compound	space group	system	functional	remark	result
Cs2BrCl5	#166	-	HSE06	-	calculated VBM–CBM gap 3.92 eV
LiAlF4	#15	-	r2SCAN+rVV10	-	formation energy -3.66 eV/atom
KSb(101)	#19	against: water	r2SCAN+rVV10	-	IE (semilocal DFT) 2.68 eV; semilocal EA 1.78 eV
Cd2ZnO3	#36	-	r²SCAN	-	net magnetic moment μ 0.00 Bohr magnetons per atom
NaNb3O8	#8	-	DD-r2SCANH with spin-orbit coupling	-	difference between the lowest direct and fundamental band gaps (E_dir − Eg) in DD-r2SCANH 1.02 eV
Rb2ZrS2F2	#12	-	r2SCAN+rVV10	-	V/N 22.9 Å^3/atom
LaPd2In	#194	-	r²SCAN	-	minimum eigenvalue of the electron-phonon resistivity tensor ρe-ph at room temperature 15.97 μΩ cm
BeB2Se4	#82	-	r²SCAN	-	net magnetic moment μ 0.00 Bohr magnetons per atom
La2FePdO6	#12	transition: Curie	r2SCAN linear response	-	linear-response Curie–Weiss temperature ΘCW 15 K
InSiHS	#11	-	r2SCAN+rVV10	-	density 3.02 g cm⁻³; signed distance to the hull of all other phases (positive above) 145 meV/atom; cohesion energy 3.43 eV/atom
Cs2Se3S2	#36	-	r2SCAN+rVV10	-	formation energy -0.73 eV/atom
anti-Ruddlesden–Popper Ca4Bi2O	-	-	r²SCAN	-	net magnetic moment μ 0.00 Bohr magnetons per atom
NaPb2SbS4	#8	-	r2SCAN+rVV10	-	net magnetic moment μ 0.00 Bohr magnetons per atom
Hg3TaClF5	#8	-	r2SCAN+rVV10, from the optical spectrum	-	free-carrier plasma energy 4.29 eV
MnP-type WP	#62	-	r²SCAN	-	formation energy -0.39 eV/atom
BiScMoO6	#29	-	r²SCAN	without LO-TO splitting	highest phonon wavenumber at q = 0 (without LO–TO splitting) 913 1/cm